First-principles data

- +2 charge state of a peroxide created by self-trapping of holes in a-In-Zn-O (In-to-Zn ratio of 2 to 1), on atoms within a few Å of an O site at the top of the valence band, originally bonded to Zn at 1.91 Å, Zn at 2.13 Å, In at 2.14 Å, In at 2.18 Å: DD-PBE0 (remark: a learned potential made the glass; not checked against measurements, and a related check on crystals missed; one site in one model; includes a lasting rearrangement of the glass) charge-state transition level (0/2+) under the CBM 1.24 eV, charge-state transition level (0/2+) referenced to the VBM 1.31 eV
- amorphous indium gallium zinc oxide (In:Ga:Zn = 1:1:4 in atomic ratio) with interstitial hydrogen, average over sites: DD-PBE0 (remark: a learned potential made the glass; not checked against measurements) E$_c$ − E(+1/-1) (q = -1: hydride only) -0.42 eV
- F_O in amorphous In-Ga-Zn-O (In:Ga:Zn = 1:1:2), average over sites: HISS (remark: a learned potential made the glass; not checked against measurements; some of its traps are shallow in r2SCAN, and may ionise in a larger cell) charge-state transition level (-/+) under the CBM -0.31 eV
- fluorine incorporated in place of oxygen in an amorphous Ga-Zn-O network (Ga-to-Zn ratio of 1 to 1), O site, originally CN = 3 with r(O–Ga) = 1.83, 1.84 Å and r(O–Zn) = 1.98 Å: DD-PBE0 (remark: a learned potential made the glass; not checked against measurements; one site in one model) charge-state transition level (-/+) under the CBM 0.41 eV
- N occupying the oxygen site in a-In$_2$O$_3$, O site originally coordinated by three In atoms at 2.02, 2.10 and 2.16 Å: r2SCAN (remark: a learned potential made the glass; not checked against measurements, and a related check on crystals missed; the RPA puts such levels lower in energy; one site in one model; in a larger cell the conduction band may take its electrons) charge-state transition level (-/+) under the CBM 0.09 eV
- H_O in low-density a-InGaZnO$_4$ (5.24 g/cm³), average over sites: HSE06 (relaxed in HSE06) (remark: a learned potential made the glass; not checked against measurements; the RPA puts such levels lower in energy; some of its traps are shallow in r2SCAN, and may ionise in a larger cell) charge-state transition level (-/+) under the CBM -0.38 eV, energy of the conduction band minimum relative to the (+1/-1) transition level, after any downhill hop at each charge -0.52 eV
- N on O's site in amorphous In-Ga-Zn oxide (In:Ga:Zn = 4:2:3), at an O site originally bonded to Ga at 1.85 Å, In at 2.09 Å, In at 2.14 Å: r2SCAN (remark: a learned potential made the glass; not checked against measurements, and a related check on crystals missed; the RPA puts such levels lower in energy; one site in one model; includes a lasting rearrangement of the glass) charge-state transition level (-/+) under the CBM 0.60 eV
- V_O in a-Ga$_2$O$_3$, 180-atom model no. 2: HISS (remark: a learned potential made the glass; not checked against measurements) defect level +2/0 below E$_C$ (positive = below the CBM), with each charge state at its minimum-energy site 0.69 eV
- N_O in amorphous In-Ga-Zn-O (In:Ga:Zn = 10:1:1), mean over 3 sites with 4 In around the replaced O: HSE06 (remark: a learned potential made the glass; not checked against measurements, and a related check on crystals missed; a single hole may be bound too weakly) donor ionization energy (0/+) 0.30 eV, charge-state transition level (-/0) under the CBM 0.70 eV, charge-state transition level (0/+) referenced to the VBM 1.71 eV, acceptor ionization energy (-/0) 1.32 eV
- amorphous indium gallium zinc oxide (In:Ga:Zn = 1:4:1 in atomic ratio) with interstitial oxygen, site hosting a peroxo group at defect charge 0, one O having Ga and Zn neighbors at 1.90 and 2.00 Å respectively, its partner two Ga at 2.00 and 2.18 Å: HISS (remark: a learned potential made the glass; not checked against measurements, and a related check on crystals missed; one site in one model) charge-state transition level (2-/0) under the CBM 2.29 eV, charge-state transition level (2-/0) referenced to the VBM 1.65 eV
- an interstitial O2 molecule in amorphous In-Ga-Zn oxide (In:Ga:Zn = 2:3:1), at a site beside a void where it rests at charge 0 as a triplet O2 molecule, with O bonded to no metal, and O bonded to no metal: HSE06 (relaxed in HSE06) (remark: a learned potential made the glass; not checked against measurements, and a related check on crystals missed; one site in one model) charge-state transition level (-/0) under the CBM 0.86 eV
- O-O dimer formed by self-trapped holes (peroxide, defect charge +2) in an amorphous oxide with cation ratio In:Ga:Zn = 1:2:1, average taken over sites lying at the VB edge E$_V$: HSE06 (remark: a learned potential made the glass; not checked against measurements, and a related check on crystals missed) charge-state transition level (0/2+) under the CBM 1.81 eV, charge-state transition level (0/2+) referenced to the VBM 0.91 eV